[r²SCAN] Hf-site Zn near the a-HfO2/a-InGaZn4O7 interface, at a depth of 1.1 Å in amorphous HfO2 from interface 2, 6-fold coordinated by O (remark: one site in one model; a metastable level in HSE06; not converged with the cell's size; the same calculation in HSE06 missed its lab check): Et − Ev (-1/-2), a-InGaZn4O7 = 0.43 eV
[r²SCAN] O-site C near the a-Al2O3/a-InGaZn4O7 interface, z = 1.9 Å into amorphous InGaZn4O7, with z = 0 at interface 1 (remark: one site in one model; one charge is only metastable; the glass itself may hold the carrier; includes a wider rearrangement of the stack; the same calculation in HSE06 missed its lab check): Et − Ev (+4/+3), a-InGaZn4O7 = 1.39 eV, Et − Ev (+2/+1), a-InGaZn4O7 = 1.71 eV, Et − Ev (-1/-2), a-InGaZn4O7 = 1.67 eV